Computed values

formula & symmetry & method & result \\
\hline
RbYMnSe3 & Cmcm & r2SCAN+rVV10 & m$_{e}$* (DOS) 4.2 m_e; effective DOS N$_{c}$ (T = 300 K) 2.2e+20 cm^-3; energy difference from the first conduction band to the next with the same spin 0.03 eV; effective mass of holes 2.8 m_e; DOS effective mass m*$_{DOS}$ (holes) 5.1 m_e; effective DOS N$_{v}$ (T = 300 K) 2.9e+20 cm^-3 \\
HgGa2O4 & Fd-3m & r2SCAN & m$_{e}$* (DOS) 0.16 m_e; effective DOS N$_{c}$ (T = 300 K) 1.7e+18 cm^-3; energy separation to the next conduction band 3.35 eV; effective mass of holes 1.6 m_e; DOS effective mass m*$_{DOS}$ (holes) 12 m_e; effective DOS N$_{v}$ (T = 300 K) 1.1e+21 cm^-3 \\
Mn$_{2}$AtBr$_{3}$ & P$\bar{3}$m1 & r2SCAN+U+rVV10 & m$_{e}$* (DOS) 2.0 m_e; effective DOS N$_{c}$ (T = 300 K) 7.3e+19 cm^-3; energy difference from the first conduction band to the next with the same spin 0.06 eV; effective mass of holes 1.5 m_e; DOS effective mass m*$_{DOS}$ (holes) 3.0 m_e; effective DOS N$_{v}$ (T = 300 K) 1.3e+20 cm^-3 \\
Ba3NiON2 & P4/mmm & r2SCAN & m$_{e}$* (DOS) 1.0 m_e; effective DOS N$_{c}$ (T = 300 K) 2.6e+19 cm^-3; energy difference from the first conduction band to the next with the same spin 0.00 eV; effective mass of holes 16 m_e; DOS effective mass m*$_{DOS}$ (holes) 15 m_e; effective DOS N$_{v}$ (T = 300 K) 1.4e+21 cm^-3 \\